Calculated properties

amorphous SiO2 with 4.1 OH per nm², reaction O-H* + MoO2Br2 → O-MoO2Br* + HBr at a full inhibitor layer of acetic acid (bound by AcOH + OH* → C2H3O2* + H2O; 3.4 per nm²), 1.45 nm² cell, gas at 10 Pa | transition-state theory on HSE06-D3(BJ)//r2SCAN+rVV10 (remark: not checked against measurements; one patch of a glass that a learned potential made; the slab has a lower form; with estimated vibrations) | Arrhenius activation energy of the reaction from the adsorbed state (400 °C) 1.64 eV | log10 of the rate constant of the reaction from the adsorbed state in s⁻¹ (400 °C) 0.9 | log10 of the reverse rate constant in s⁻¹ (400 °C) 4.2 | Arrhenius activation energy of desorption of the gaseous product (400 °C) 0.28 eV | log10 of the rate constant of desorption of the gaseous product in s⁻¹ (400 °C) 12.6 | log10 of the reaction probability per collision (400 °C) -10.1